monoclinic FeTa<sub>2</sub>S<sub>6</sub> (No. 8) by r2SCAN and r2SCAN+rVV10 (remark: signs depend on the cell's orientation) => Pockels coefficient (r21) -1.81 pm/V, Pockels coefficient (r62) -1.81 pm/V, Pockels coefficient (r11) 1.79 pm/V, Pockels coefficient (r31) 0.75 pm/V, Pockels coefficient (r33) -0.62 pm/V, Pockels coefficient (r53) 0.29 pm/V
SrMg2BiSb (P3m1) by r2SCAN and r2SCAN+rVV10 (remark: signs depend on the cell's orientation) => Pockels coefficient (r33) 0.89 pm/V, Pockels coefficient (r13) -0.24 pm/V, Pockels coefficient (r22) 0.18 pm/V, Pockels coefficient (r51) 0.08 pm/V
orthorhombic Sc<sub>2</sub>TiO<sub>5</sub> (No. 36) by r2SCAN meta-GGA (remark: signs depend on the cell's orientation) => Pockels coefficient (r51) -3.47 pm/V, Pockels coefficient (r33) -1.50 pm/V, Pockels coefficient (r13) -0.76 pm/V, Pockels coefficient (r42) 0.20 pm/V, Pockels coefficient (r23) -0.19 pm/V
monoclinic CaGe<sub>4</sub>O<sub>9</sub> (No. 5) by r2SCAN meta-GGA (remark: signs depend on the cell's orientation) => Pockels coefficient (r22) -3.09 pm/V, Pockels coefficient (r61) -1.74 pm/V, Pockels coefficient (r41) 0.89 pm/V, Pockels coefficient (r32) -0.87 pm/V, Pockels coefficient (r12) -0.46 pm/V, Pockels coefficient (r63) -0.33 pm/V